Computed values

Q: What does r2SCAN give for a (100)-oriented surface of ThCuPO [P4/nmm] (thickness t = 3.9 Å) (remark: doubtful: the gap is so narrow that the bands may be crossed or inverted)?
A: The calculated energy gap is 0.1 eV.

Q: What does HSE06 give for a (100)-oriented surface of LaPtGe3 [P2/m] (thickness t = 8.5 Å)?
A: The calculated energy gap is 0.0 eV.

Task: estimate the HSE06 result for CsRbCaCl4 [I4mm].
Answer: calculated energy gap 6.2 eV

Q: What does r²SCAN-L give for Ti3V3Pt2 [R32]?
A: The calculated energy gap is 0.0 eV.

Task: estimate the HSE06 result for a (110)-oriented surface of RuPt8 [I4/mmm] (thickness t = 5.9 Å).
Answer: calculated energy gap 0.0 eV

Task: estimate the HSE06 result for a (10-10)-oriented surface of Zr3Ir2AuAl3 [P-62m] (thickness t = 6.3 Å).
Answer: calculated energy gap 0.0 eV

Q: What does N12 give for CaCu2Pd2Zn2 [Imm2]?
A: The calculated energy gap is 0.0 eV.

Task: estimate the r²SCAN+rVV10 result for a (110)-oriented surface of CrMnAl2 [P4mm] (thickness t = 6.1 Å).
Answer: calculated energy gap 0.0 eV

Task: estimate the LDA result for CdHg6SeTe4S2 [Cm].
Answer: calculated energy gap 0.0 eV

Q: What does evGW0@r²SCAN give for BeCd3HgS5 [P1]?
A: The calculated energy gap is 2.3 eV.

Q: What does LDA give for Ag2FeCuAs2O8 [P-4]?
A: The calculated energy gap is 0.0 eV.

Q: What does HSE12s give for CePd2In8 [C2/m]?
A: The calculated energy gap is 0.0 eV.

Task: estimate the PBEsol+DMFT result for RuCo2Ag [P3m1].
Answer: calculated energy gap 0.0 eV

Q: What does WC give for the (110) surface of SrCaAuAg [F-43m] (5.2 Å film)?
A: The calculated energy gap is 0.0 eV.

Task: estimate the TM result for a (101)-oriented surface of rutile MgF2 (thickness t = 12.8 Å).
Answer: calculated energy gap 6.0 eV
In the lab, bulk MgF2 (P42/mnm) shows an optical gap of 11.8 eV (single crystal).

Q: What does HSE06 give for a (100)-oriented surface of Ti6RhCu [I4/mmm] (thickness t = 6.4 Å)?
A: The calculated energy gap is 0.0 eV.

Task: estimate the HSE06 result for Ba4AsSe2 [Cmcm].
Answer: calculated energy gap 0.0 eV

Q: What does HSE06 give for a (010)-oriented surface of Ca2GaGeAs [P21/m] (thickness t = 8.3 Å)?
A: The calculated energy gap is 0.3 eV.

Task: estimate the r2SCAN result for a (001)-oriented surface of YZn2Sn2 [Cmcm] (thickness t = 6.5 Å).
Answer: calculated energy gap 0.0 eV

Task: estimate the LDA result for a (110)-oriented surface of Sc2HfCu [P4/mmm] (thickness t = 6.7 Å).
Answer: calculated energy gap 0.0 eV

Q: What does HISS give for a (101)-oriented surface of Pt2AgGa2 [P4/mbm] (thickness t = 10.5 Å)?
A: The calculated energy gap is 0.0 eV.

Q: What does N12 give for Zr6AlGaP [P-6]?
A: The calculated energy gap is 0.0 eV.

Task: estimate the HSE06 result for the (11-20) surface of Hf3NbC2Si2 [P3m1] (6.4 Å film).
Answer: calculated energy gap 0.0 eV

Task: estimate the HISS+SOC result for a (110)-oriented surface of Cs2TiF6 [Fm-3m] (thickness t = 6.4 Å).
Answer: calculated energy gap 8.4 eV

Q: What does r²SCAN+D3(BJ) give for a two-dimensional (2D) nanosheet of MoReS3Se [P2/m] (2-layer)?
A: The calculated energy gap is 0.0 eV.

Task: estimate the HSE06 result for a (010)-oriented surface of NiAgIn2 [Imm2] (thickness t = 6.5 Å).
Answer: calculated energy gap 0.0 eV

Task: estimate the HSE12s result for the (11-20) surface of InAl3N2As2 [P3m1] (9.1 Å film).
Answer: calculated energy gap 0.8 eV

Task: estimate the r2SCAN result for Co2AgCu2Al5 [Cm].
Answer: calculated energy gap 0.0 eV

Task: estimate the BLYP result for a (010)-oriented surface of CsAu2P [Cmcm] (thickness t = 14.4 Å).
Answer: calculated energy gap 1.1 eV

Q: What does HSE06 give for a (110)-oriented surface of HfPd2Ag [P4/mmm] (thickness t = 12.0 Å)?
A: The calculated energy gap is 0.0 eV.

Q: What does PBEsol give for a (100)-oriented surface of ordered In0.2Al0.8P0.2Sb0.8 [I-4] (thickness t = 14.4 Å)?
A: The calculated energy gap is 0.5 eV.

Task: estimate the HSE06 result for ordered BeSnP1.5Sb0.5 [P1].
Answer: calculated energy gap 1.0 eV